Computed values

[PBEsol] tetragonal Pd₂InCu₃ (P4/mmm), using the Pd₂AgCu₃ cell parameters: density of states within about 0.2 eV of the Fermi level = 0.330 states/eV per atom, Drude plasma energy (mean over directions) = 6.455 eV, Drude plasma energy (in the basal plane) = 6.308 eV, Drude plasma energy (along c) = 6.739 eV, resistivity times mean free path, ρλ (mean over directions) = 9.821 10⁻¹⁶ Ω m², resistivity times mean free path, ρλ (in the basal plane) = 9.919 10⁻¹⁶ Ω m²
[r2SCAN] monoclinic ordered ZnGa₀.₅Al₀.₅ (C2/m): density of states within about 0.2 eV of the Fermi level = 0.287 states/eV per atom, mean Fermi velocity = 14.23 10⁵ m/s
[HSE06] orthorhombic Cu₅Ga (Cmmm), biaxial ε∥ = +1%, (001) plane: density of states within about 0.2 eV of the Fermi level = 0.230 states/eV per atom, energy relative to the unstrained cell = 1.113 meV/atom, mean in-plane stress, positive in tension = 0.731 GPa
[PBEsol+SOC] tetragonal FeIr₂Rh (I4̄m2), at p = 2 GPa: density of states within about 0.2 eV of the Fermi level = 1.060 states/eV per atom, largest spin moment on one atom = 2.612 μB, largest orbital moment on one atom, in size = 0.100 μB
[r2SCAN] tetragonal Mn₄Pd₃Ni (P4/mmm): density of states within about 0.2 eV of the Fermi level = 0.280 states/eV per atom, spin polarisation near the Fermi level = -11.34 %, largest spin moment on one atom = 4.226 μB
[LDA] tetragonal Y₂Zr₂GeSi (P4mm): density of states within about 0.2 eV of the Fermi level = 0.916 states/eV per atom
[LAK] cubic Si₄C₃Ge (P4̄3m), at p = 6 GPa: density of states within about 0.2 eV of the Fermi level = 0.119 states/eV per atom
[HSE06] rhombohedral Sc₂Zr₃Zn₂ (R3m) (remark: doubtful: the average over energy may be far from the value at the Fermi level itself, and can even change the other way): density of states within about 0.2 eV of the Fermi level = 0.298 states/eV per atom
[r2SCAN+SOC] tetragonal Ba₄CuZn (P4/mmm), using the Ba₄AgZn cell parameters: density of states within about 0.2 eV of the Fermi level = 1.106 states/eV per atom
[WC] trigonal barium silicide, ε = +2.4% along [0001], all other strain components zero: density of states within about 0.2 eV of the Fermi level = 0.343 states/eV per atom, mean Fermi velocity = 5.742 10⁵ m/s, uniaxial stress, positive in tension = 1.642 GPa
[LDA] tetragonal WMo₂Cr (P4/mmm): density of states within about 0.2 eV of the Fermi level = 0.634 states/eV per atom, mean Fermi velocity = 4.276 10⁵ m/s
[rSCAN] cubic AuPbSb (F4̄3m): density of states within about 0.2 eV of the Fermi level = 0.259 states/eV per atom, mean Fermi velocity = 6.771 10⁵ m/s
[optB88-vdW] B8 aluminium phosphide, at p = 2 GPa: density of states within about 0.2 eV of the Fermi level = 0.172 states/eV per atom, mean Fermi velocity = 5.753 10⁵ m/s
[HISS] tetragonal Ba₂Y₂LiAg₃ (I4mm), -1% uniaxial deformation along [001]: density of states within about 0.2 eV of the Fermi level = 0.752 states/eV per atom, energy relative to the unstrained cell = 0.413 meV/atom, uniaxial stress, positive in tension = -0.534 GPa
[WC] hexagonal YTaN₂ (P6₃/mmc), using the ScTaN₂ cell parameters: density of states within about 0.2 eV of the Fermi level = 0.034 states/eV per atom
[PBEsol] tetragonal VPtAl₂ (P4/mmm): density of states within about 0.2 eV of the Fermi level = 0.660 states/eV per atom, mean Fermi velocity = 3.389 10⁵ m/s, shear modulus (Hill average) = 83.01 GPa, Young's modulus (Hill average) = 215.6 GPa, elastic constant C11 = 280.8 GPa, elastic constant C12 = 122.0 GPa